First-principles data

compound  case  theory  remark  result
amorphous In-Zn-O with In:Zn = 2:1  O atom (bonded to 2 In and 2 Zn; 3.89 Å from the defect) at an O vacancy (charge 0; the missing O was bonded to 3 In and 1 Zn; nearest metals In at 1.6 Å, In at 2.1 Å, In at 2.4 Å, Zn at 2.7 Å and In at 3.7 Å)  DFT (r2SCAN)  not checked against measurements; a learned potential made the glass; it may ionize in a larger cell; with the core hole its sign may differ  initial-state O 1s binding-energy shift (relative to its element's mean in the defect-free film) 0.47 eV; initial-state O 1s binding-energy shift (relative to the same atom without the defect) 0.01 eV
amorphous In-Ga-O with In:Ga = 3:1  O atom (bonded to 2 In and 1 Ga; 3.06 Å from the defect) at interstitial H (charge +1; as a hydroxyl; nearest metals Ga at 2.2 Å, In at 2.6 Å, In at 3.0 Å, Ga at 3.1 Å and In at 3.2 Å)  DFT (r2SCAN)  not checked against measurements; a learned potential made the glass; without the cell's charged background, about 0.2 eV higher per unit of positive charge; with the core hole its sign may differ  initial-state O 1s binding-energy shift (relative to its element's mean in the defect-free film) -0.14 eV; initial-state O 1s binding-energy shift (relative to the same atom without the defect) -0.12 eV
amorphous oxide with a metal composition of In:Ga:Zn = 3:1:1  O atom (bonded to 4 In; 3.13 Å from the defect) at an O vacancy with one H 2.7 Å away (charge -1; as H on metal; the missing O was bonded to 2 In and 1 Ga; the metals nearest to the vacant site are In at 1.5 Å, Ga at 1.7 Å, In at 2.9 Å, Zn at 3.2 Å and In at 3.3 Å)  DFT (r2SCAN)  not checked against measurements; a learned potential made the glass; metals trap two of the electrons, and in HSE06 such forms are almost never as stable as charge +1; includes a lasting rearrangement of the glass; without the cell's charged background, about 0.2 eV higher per unit of positive charge; with the core hole its sign may differ  initial-state O 1s binding-energy shift (relative to its element's mean in the defect-free film) 0.67 eV; initial-state O 1s binding-energy shift (relative to the same atom without the defect) -0.03 eV
amorphous oxide with a metal composition of In:Ga:Zn = 1:1:4  O atom (bonded to 3 Zn; 2.98 Å from the defect) at an O vacancy with one H 2.9 Å away (charge -1; as H on metal; the missing O was bonded to 4 Zn; the metals nearest to the vacant site are Zn at 1.1 Å, Zn at 1.6 Å, Zn at 2.2 Å, Zn at 3.2 Å and Zn at 3.3 Å)  DFT (r2SCAN)  not checked against measurements; a learned potential made the glass; metals trap two of the electrons, and in HSE06 such forms are almost never as stable as charge +1; includes a lasting rearrangement of the glass; without the cell's charged background, about 0.2 eV higher per unit of positive charge; with the core hole its sign may differ  initial-state O 1s binding-energy shift (relative to its element's mean in the defect-free film) -0.51 eV; initial-state O 1s binding-energy shift (relative to the same atom without the defect) -0.04 eV
amorphous In-Zn-O with In:Zn = 1:3  O atom (bonded to 1 In and 2 Zn; 2.59 Å from the defect) at interstitial H (charge -1; as H on metal; nearest metals Zn at 1.7 Å, In at 1.9 Å, Zn at 2.2 Å, In at 2.5 Å and Zn at 2.9 Å)  DFT (r2SCAN)  not checked against measurements; a learned potential made the glass; usually not the lowest form at this charge; without the cell's charged background, about 0.2 eV higher per unit of positive charge; with the core hole its sign may differ  initial-state O 1s binding-energy shift (relative to its element's mean in the defect-free film) -0.37 eV; initial-state O 1s binding-energy shift (relative to the same atom without the defect) -0.04 eV
amorphous In-Ga-Zn oxide (In:Ga:Zn = 5:1:3)  O atom (bonded to 3 In; 2.68 Å from the defect) at an O vacancy (charge +2; the missing O was bonded to 2 In and 2 Zn; nearest metals In at 2.1 Å, Zn at 2.4 Å, In at 2.6 Å, Zn at 2.8 Å and Zn at 2.8 Å)  DFT (r2SCAN)  not checked against measurements; a learned potential made the glass; includes a lasting rearrangement of the glass; without the cell's charged background, about 0.2 eV higher per unit of positive charge; with the core hole its sign may differ  initial-state O 1s binding-energy shift (relative to its element's mean in the defect-free film) -0.41 eV; initial-state O 1s binding-energy shift (relative to the same atom without the defect) 0.17 eV
amorphous In-Ga-Zn oxide (In:Ga:Zn = 2:1:3)  O atom (neighbours Ga at 1.87 Å (which has 5 O), Zn at 1.97 Å (4 O), In at 2.18 Å (6 O), In at 2.49 Å (6 O)), defect-free, quenched sample 6  DFT (r2SCAN)  not checked against measurements; a learned potential made the glass  initial-state O 1s binding-energy shift (relative to its element's mean in the defect-free film) -0.50 eV
Ga₂O₃ with an amorphous structure  O atom (bonded to 3 Ga; 3.84 Å from the defect) at interstitial H (charge -1; as a hydroxyl; nearest metals Ga at 2.4 Å, Ga at 2.5 Å, Ga at 2.7 Å, Ga at 3.3 Å and Ga at 3.3 Å)  DFT (r2SCAN)  not checked against measurements; a learned potential made the glass; metals trap two of the electrons; includes a lasting rearrangement of the glass; without the cell's charged background, about 0.2 eV higher per unit of positive charge; with the core hole its sign may differ  initial-state O 1s binding-energy shift (relative to its element's mean in the defect-free film) 0.20 eV; initial-state O 1s binding-energy shift (relative to the same atom without the defect) 0.10 eV
a-InGaZnO₄ (low density, 4.75 g/cc)  O atom (bonded to 1 In, 1 Ga and 2 Zn; 3.07 Å from the defect) at an O vacancy holding one H (charge -1; as H on metal; the missing O was bonded to 3 In; nearest metals In at 1.7 Å, In at 1.7 Å, In at 2.2 Å, Zn at 3.1 Å and Zn at 3.3 Å)  DFT (r2SCAN)  not checked against measurements; a learned potential made the glass; it may ionize in a larger cell; metals trap two of the electrons, and in HSE06 such forms are almost never as stable as charge +1; without the cell's charged background, about 0.2 eV higher per unit of positive charge; with the core hole its sign may differ  initial-state O 1s binding-energy shift (relative to its element's mean in the defect-free film) 0.18 eV; initial-state O 1s binding-energy shift (relative to the same atom without the defect) -0.27 eV
amorphous oxide with a metal composition of In:Ga:Zn = 1:4:1  O atom (bonded to 1 In and 2 Ga; 2.71 Å from the defect) at interstitial H (charge -1; as H on metal; nearest metals In at 1.8 Å, Ga at 2.2 Å, Ga at 2.5 Å, Ga at 2.7 Å and In at 2.8 Å)  DFT (r2SCAN)  not checked against measurements; a learned potential made the glass; usually not the lowest form at this charge; includes a lasting rearrangement of the glass; without the cell's charged background, about 0.2 eV higher per unit of positive charge; with the core hole its sign may differ  initial-state O 1s binding-energy shift (relative to its element's mean in the defect-free film) -0.15 eV; initial-state O 1s binding-energy shift (relative to the same atom without the defect) -0.07 eV
amorphous oxide with a metal composition of In:Ga:Zn = 1:3:2  O atom (bonded to 1 In, 1 Ga and 2 Zn; 2.89 Å from the defect) at an O vacancy holding two H (charge +2; as one H on metal and a hydroxyl; the missing O was bonded to 2 Ga and 2 Zn; nearest metals Zn at 1.5 Å, Ga at 1.9 Å, Zn at 2.2 Å, Ga at 2.3 Å and Ga at 3.3 Å)  DFT (r2SCAN)  not checked against measurements; a learned potential made the glass; without the cell's charged background, about 0.2 eV higher per unit of positive charge; with the core hole its sign may differ  initial-state O 1s binding-energy shift (relative to its element's mean in the defect-free film) 0.31 eV; initial-state O 1s binding-energy shift (relative to the same atom without the defect) -0.27 eV
amorphous oxide with a metal composition of In:Ga:Zn = 5:1:6  O atom (bonded to 1 In, 1 Ga and 2 Zn; 2.54 Å from the defect) at an O vacancy (charge +2; the missing O was bonded to 2 In and 2 Zn; nearest metals In at 2.2 Å, Zn at 2.5 Å, Zn at 2.5 Å, Zn at 2.9 Å and Zn at 3.2 Å)  DFT (r2SCAN)  not checked against measurements; a learned potential made the glass; includes a lasting rearrangement of the glass; without the cell's charged background, about 0.2 eV higher per unit of positive charge; with the core hole its sign may differ  initial-state O 1s binding-energy shift (relative to its element's mean in the defect-free film) 0.34 eV; initial-state O 1s binding-energy shift (relative to the same atom without the defect) 0.50 eV
amorphous oxide with a metal composition of In:Ga:Zn = 1:3:6  O atom (bonded to 4 Zn; 3.85 Å from the defect) at interstitial H (charge +1; as a hydroxyl; nearest metals Zn at 2.3 Å, Ga at 2.5 Å, Ga at 2.6 Å, Zn at 2.7 Å and Ga at 3.1 Å)  DFT (r2SCAN)  not checked against measurements; a learned potential made the glass; without the cell's charged background, about 0.2 eV higher per unit of positive charge; with the core hole its sign may differ  initial-state O 1s binding-energy shift (relative to its element's mean in the defect-free film) 0.10 eV; initial-state O 1s binding-energy shift (relative to the same atom without the defect) 0.19 eV
amorphous In-Ga-O with In:Ga = 2:1  O atom (bonded to 3 In and 1 Ga; 2.72 Å from the defect) at interstitial H (charge -1; as H on metal; nearest metals Ga at 1.6 Å, In at 2.1 Å, Ga at 3.0 Å, Ga at 3.1 Å and Ga at 3.4 Å)  DFT (r2SCAN)  not checked against measurements; a learned potential made the glass; usually not the lowest form at this charge; without the cell's charged background, about 0.2 eV higher per unit of positive charge; with the core hole its sign may differ  initial-state O 1s binding-energy shift (relative to its element's mean in the defect-free film) -0.38 eV; initial-state O 1s binding-energy shift (relative to the same atom without the defect) -0.07 eV
amorphous In-Ga-O with In:Ga = 1:2  O atom (bonded to 2 In and 1 Ga; 3.10 Å from the defect) (the higher in shift of 2 such) at an O vacancy holding one H (charge -1; as H on metal; the missing O was bonded to 1 In and 2 Ga; nearest metals Ga at 1.8 Å, In at 2.1 Å, Ga at 2.4 Å, In at 3.0 Å and Ga at 3.6 Å)  DFT (r2SCAN)  not checked against measurements; a learned potential made the glass; it may ionize in a larger cell; metals trap two of the electrons, and in HSE06 such forms are almost never as stable as charge +1; without the cell's charged background, about 0.2 eV higher per unit of positive charge; with the core hole its sign may differ  initial-state O 1s binding-energy shift (relative to its element's mean in the defect-free film) -0.25 eV; initial-state O 1s binding-energy shift (relative to the same atom without the defect) -0.16 eV
amorphous In-Zn-O with In:Zn = 1:5  O atom (bonded to 5 Zn; to 4 Zn without the defect; 3.60 Å from the defect) at interstitial H (charge -1; as a hydroxyl; nearest metals Zn at 2.5 Å, Zn at 2.5 Å, Zn at 2.5 Å, Zn at 2.6 Å and Zn at 3.1 Å)  DFT (r2SCAN)  not checked against measurements; a learned potential made the glass; it may ionize in a larger cell; metals trap two of the electrons, and in HSE06 such forms are almost never as stable as charge +1; without the cell's charged background, about 0.2 eV higher per unit of positive charge; with the core hole its sign may differ  initial-state O 1s binding-energy shift (relative to its element's mean in the defect-free film) -0.12 eV; initial-state O 1s binding-energy shift (relative to the same atom without the defect) -0.09 eV